Computed values

| formula | system | functional | remark | stable defect charge at EF − EV = 0, with EV that of a-InGaZnO4 [e] | q at EF = E_CBM of amorphous InGaZnO4 [e] |
|---|---|---|---|---|---|
| O vacancy with 2 added H atoms near the amorphous SiO2/amorphous InGaZnO4 interface | within non-crystalline InGaZnO4, 2.2 Å from interface no. 2 | HISS | one site in one model; shallow levels aren't counted; the passivant doesn't stay bonded at the defect; a nearby site is lower; a lower state of another sort isn't counted; includes a wider rearrangement of the stack | 4 | 2 |
| an O vacancy with added Se near the interface of amorphous Al2O3 on amorphous InGaZnO4 | 0.2 Å into the amorphous InGaZnO4 from interface 1 | HISS | one site in one model; shallow levels aren't counted; the passivant doesn't stay bonded at the defect; includes a wider rearrangement of the stack; a more oxidized form may be more stable; its depth differs with its charge | 6 | 0.00 |
| an O vacancy with added S near the interface of amorphous HfO2 on amorphous InGaZnO4 | 0.0 Å into the amorphous HfO2 from interface 1 | TASK | one site in one model; shallow levels aren't counted; the defect moves or rebonds away from this site; includes a wider rearrangement of the stack; a more oxidized form may be more stable | 6 | 0.00 |